Simulation summary

ZnAl2SnSb4 (space group I-42m) / DFT-r2SCAN / shear elastic modulus 30 GPa / modulus of elasticity 75 GPa
NaTlCl2 (space group R-3m) / r2SCAN+rVV10 / shear elastic modulus 12 GPa / modulus of elasticity 31 GPa
Cu2Ta4O11 (space group P21/c) / r2SCAN+U / shear elastic modulus 49 GPa / modulus of elasticity 135 GPa
ErCl3 (space group C2/m) / r2SCAN+rVV10 / shear elastic modulus 6 GPa / modulus of elasticity 16 GPa
SrPd3O4 (space group Pm-3n) / DFT-r2SCAN / shear elastic modulus 71 GPa / modulus of elasticity 186 GPa
perovskite mercury titanate (space group R-3c) / r2SCAN+rVV10 / shear elastic modulus 89 GPa / modulus of elasticity 233 GPa
Hf2Si3 (space group I-4m2) / r2SCAN+rVV10 / shear elastic modulus 105 GPa / modulus of elasticity 255 GPa
TiGeAs (space group P4/nmm) / DFT-r2SCAN / shear elastic modulus 84 GPa / modulus of elasticity 205 GPa
CsHTe (space group I4/m) / r2SCAN+rVV10 / shear elastic modulus 9 GPa / modulus of elasticity 23 GPa
GeVF8 (space group Pmna) / r2SCAN+U+rVV10 / shear elastic modulus 23 GPa / modulus of elasticity 56 GPa
NiGe (space group P-62m) / DFT-r2SCAN / shear elastic modulus 61 GPa / modulus of elasticity 161 GPa
Ag5CdSi (space group P4/mmm) / DFT-r2SCAN / shear elastic modulus 27 GPa / modulus of elasticity 74 GPa
Sc4Ru3In (space group P4/mmm) / DFT-r2SCAN / shear elastic modulus 55 GPa / modulus of elasticity 143 GPa
ZnFe2S3 (space group Cmc21) / DFT-r2SCAN / shear elastic modulus 25 GPa / modulus of elasticity 67 GPa
TiAuGa (space group F-43m) / DFT-r2SCAN / shear elastic modulus 52 GPa / modulus of elasticity 137 GPa
ZnB2S4 (space group I-4) / r2SCAN+rVV10 / shear elastic modulus 55 GPa / modulus of elasticity 138 GPa
Li2ZnTe2 (space group Fdd2) / r2SCAN+rVV10 / shear elastic modulus 15 GPa / modulus of elasticity 38 GPa
FeCo2Si6 (space group Cmcm) / DFT-r2SCAN / shear elastic modulus 89 GPa / modulus of elasticity 229 GPa
CaCu9Zn4 (space group I4/mcm) / DFT-r2SCAN / shear elastic modulus 32 GPa / modulus of elasticity 87 GPa
alpha-sodium azide / r2SCAN+rVV10 / shear elastic modulus 13 GPa / modulus of elasticity 33 GPa
ErNbRuOs (space group F-43m) / DFT-r2SCAN / shear elastic modulus 86 GPa / modulus of elasticity 226 GPa
Ag3Cd3Ga11Te20 (space group R3) / r2SCAN+rVV10 / shear elastic modulus 16 GPa / modulus of elasticity 40 GPa
V2ReTc (space group Fm-3m) / DFT-r2SCAN / shear elastic modulus 144 GPa / modulus of elasticity 371 GPa
RaNbO3 (space group P63/mmc) / DFT-r2SCAN / shear elastic modulus 66 GPa / modulus of elasticity 169 GPa
ScAl5N5 (space group P3m1) / DFT-r2SCAN / shear elastic modulus 120 GPa / modulus of elasticity 294 GPa
Ta3C2N (space group P63/mmc) / DFT-r2SCAN / shear elastic modulus 228 GPa / modulus of elasticity 560 GPa
yttrium tungstate (space group R-3c) / DFT-r2SCAN / shear elastic modulus 15 GPa / modulus of elasticity 41 GPa
GaAlSiO4 (space group Pna21) / DFT-r2SCAN / shear elastic modulus 28 GPa / modulus of elasticity 67 GPa
SmN (space group P63mc) / DFT-r2SCAN / shear elastic modulus 39 GPa / modulus of elasticity 106 GPa
LiSc2Ag (space group F-43m) / DFT-r2SCAN / shear elastic modulus 24 GPa / modulus of elasticity 62 GPa
Ca5MnCl12 (space group C2/m) / r2SCAN+U+rVV10 / shear elastic modulus 11 GPa / modulus of elasticity 27 GPa
Ta2Mo4C3N3 (space group Cm) / DFT-r2SCAN / shear elastic modulus 263 GPa / modulus of elasticity 636 GPa